fluorinated monoclinic HfO2(-111), with 18.3 F per nm², C atom (bonded to H, 2 C and Mg; C-C 1.39 to 1.49 Å, C-Mg 2.28 Å) of intact adsorbed MgCp2, coverage 0.76 per nm² | PBEsol ΔSCF on r²SCAN+rVV10 geometries (remark: not checked against measurements; the surface is metastable, as it has a lower form; partly dissociated, with a bond stretched by over 18%; a bond of the surface opens) | C 1s core-level shift with respect to C bound to H, 2 C and Mg in gas-phase magnesocene 0.95 eV
bare W(110) slab, C atom (in C11H10Co2O5; bonded to O and Co, and to 3 W of the surface; one of 3 alike) of the adsorbed product of the step CCTBA → CO* + C11H10Co2O5* (CCTBA dissociates at its Co-C bond), surface coverage 0.88 nm⁻² | r²SCAN ΔSCF on r²SCAN+rVV10 geometries (remark: not checked against measurements; the product may have lower forms) | core-level C 1s binding-energy shift (relative to C bonded to O and Co in gaseous CCTBA, a mean over 6 such atoms, after adding the adsorbate-free surface's work function) -3.53 eV | initial-state part of the C 1s shift (relative to C bonded to O and Co in gaseous CCTBA, a mean over 6 such atoms, after adding the adsorbate-free surface's work function) -0.23 eV | final-state (screening) part of the C 1s shift (relative to C bonded to O and Co in gaseous CCTBA, a mean over 6 such atoms, after adding the adsorbate-free surface's work function) -3.30 eV
hydroxyl-free, siloxane-reconstructed α-quartz SiO2(0001) surface, C atom (bonded to 3 H and Al; one of 2 alike) of intact adsorbed AlMe2Cl, surface coverage 0.70 nm⁻² | r²SCAN ΔSCF on r²SCAN+rVV10 geometries (remark: not checked against measurements) | C 1s CLS (reference: C bonded to 3 H and Al in AlMe2Cl gas) -1.43 eV | carbon 1s initial-state core-level shift relative to C bonded to 3 H and Al in gaseous AlMe2Cl -0.68 eV | final-state part of the C 1s binding-energy shift vs. C bonded to 3 H and Al in gas-phase AlMe2Cl -0.75 eV
hydroxyl-covered (0001) face of alpha-Al2O3 bearing 15.3 bridged OH groups per square nanometre, C atom (in C4H10AlO3; bonded to 2 H, C and Al; one of 2 alike) of the adsorbed product of the step O-AlEt2* + O3 → O-AlEt(CH2CH2-OOOH)* (earlier: AlEt3 monomer binds at O-H and loses Et as C2H6), surface coverage 0.73 nm⁻² | PBEsol ΔSCF on r²SCAN+rVV10 geometries (remark: not checked against measurements; the product may have lower forms) | carbon 1s core-electron binding energy shift (ΔCEBE) from C bonded to 2 H, C and Al in an isolated Al(C₂H₅)₃ molecule -2.00 eV